Computed values

compound	symmetry	method	result
ScMnCoGe2	No. 119	r²SCAN	bulk resistivity times mean free path along the axis where the product is largest 19.2 ×10⁻¹⁶ Ω m²; degree of transport spin polarisation 51 %
TiGaAl2	P4/mmm	r²SCAN	calculated band gap 0.00 eV
Mg8IrAg2	No. 71	r²SCAN	N(EF) 0.30 per eV per atom
C11H16Ag4I4N4	No. 13	HSE06	calculated min. direct gap 3.56 eV; calculated SOC-corrected band gap 3.39 eV; calculated smallest direct gap including spin–orbit coupling (SOC) 3.39 eV
KLaTiO4	P4/nmm	r²SCAN	in-plane electron effective mass m*ab 0.61 m0
La8Au2Si	C2/m	r²SCAN	Drude plasma frequency 2.38 eV; root-mean-square Fermi velocity 2.69 ×10⁵ m/s; ρ0λ product 25.3 ×10⁻¹⁶ Ω m²; minimum plasma energy ħω_p 2.15 eV; highest plasma frequency ωp in any direction 2.50 eV; ρλ product along the best axis 23.3 ×10⁻¹⁶ Ω m²
FrGa3Cl8	No. 12	r2SCAN+rVV10	me* (DOS) 3.6 m0; Nc at 300 K 1.7e+20 cm^-3; energy separation to the next conduction band 0.08 eV; hole effective mass 6.3 m0; hole DOS mass mdh 12 m0; Nv at 300 K 1.1e+21 cm^-3
Sc4MgZnGa2	No. 166	r²SCAN	bare Drude plasma energy 2.70 eV; lowest principal unscreened plasma frequency 2.59 eV; lowest plasmon energy 13.73 eV; solar absorptance αs (opaque) 46 %; T_lum (film thickness 10 nm) 22 %; spectral width of the hyperbolic regime 0.00 eV